{"formula": "trigonal In6NP2As3", "sg": "P3m1", "case": "+1% biaxial strain in the (0001) plane", "xc": "r2SCAN meta-GGA", "remark": "without LO-TO splitting", "highest zone-center phonon frequency [cm⁻¹]": 500}